Computed values

When Ga3AlN3P [P3m1] is calculated with PBEsol, the formation enthalpy is -0.5 eV atom⁻¹. When Ga2InB3P6 [P3m1, No. 156] is calculated with PET-OMAD-S (machine-learned potential) (remark: doubtful: it includes the strain energy of another functional's geometry), the formation enthalpy is 0.2 eV atom⁻¹. We ran vdW-DF-cx on SnMo3Te8 [Pm] (remark: doubtful: it includes the strain energy of another functional's geometry) and found that its formation enthalpy is -0.1 eV atom⁻¹. When MnPt4 [I4/mmm] is calculated with PET-OMat-S (machine-learned potential), the formation enthalpy is -0.2 eV atom⁻¹.